Simulation summary

Sr2Ag4TeS3 [Amm2] / HSE06 hybrid DFT / V/N 23.2 Å3/atom